First-principles data

r²SCAN run on tetragonal MgPt₂Al (space group P4/mmm), uniaxial strain ∥ [001]: -0.5% finished: a = 2.912 Å, c = 7.040 Å, calculated density = 12.28 g/cc, mean nearest-neighbor separation = 2.657 Å, minimum distance from Mg to its nearest neighbors = 2.822 Å, maximum first-shell bond length around magnesium = 2.912 Å
mBJ run on TiSHI (space group R3m) finished: hole conductivity effective mass (directional harmonic mean) = 1.059 m0, median optical transition energy = 3.698 eV
PET-OMat-S (machine-learned potential) run on Pd4InGa5 (space group Cm) finished: enthalpy of formation = -0.5 eV per atom
GGA-PBEsol run on Mg5Be2Se3Te4 (space group R3m) finished: enthalpy of formation = -0.8 eV per atom
HSEsol run on orthorhombic Cu₃AsS₂Se₂ (space group Fmm2), +2.4% (100) biaxial strain finished: calculated band gap = 0.0 eV
GGA-PBEsol run on Y2Ni3AlGe4 (space group P-4m2) (remark: doubtful) finished: N(E) within ~0.2 eV of EF = 0.321 states/eV per atom
GGA-PBEsol run on orthorhombic Na₃BrI₂ (space group Imm2), at the lattice parameters of Ag₃BrI₂ finished: mean nearest-neighbor separation = 2.681 Å, average distance from the Na site to its 4 nearest neighbors = 2.752 Å
HSE run on Ge2SeTe (space group Cm), +3% biaxial strain in the (001) plane, other dimensions held finished: mean nearest-neighbor separation = 2.674 Å, minimum distance from Se to its nearest neighbors = 2.599 Å, maximum first-shell bond length around selenium = 3.331 Å
GGA-PBEsol run on MgHgS2 (space group C2/c) finished: calculated lowest direct bandgap = 1.959 eV
TM run on tetragonal Rh₃IrAl₄ (space group P4/mmm), (110) biaxial strain, ε∥ = +2%, ε⊥ = 0 finished: N(E) within ~0.2 eV of EF = 0.319 states/eV per atom
MACE-MPA-0 (machine-learned potential) run on triclinic Hf₄CN₂ (space group P1), P1-ordered, unlike-pair fraction 25% finished: enthalpy of formation = -1.3 eV per atom
GGA-PBEsol run on orthorhombic Y₄Co₃Zn (space group Pmm2), -1% (010) biaxial strain finished: N(E) within ~0.2 eV of EF = 1.065 states/eV per atom, spin polarisation near the Fermi level = -22.38 %, maximum spin magnetic moment on a single atom = 0.744 μB, elastic strain energy = 0.912 meV/atom, average in-plane stress (σxx + σyy)/2 (tensile > 0) = -0.598 GPa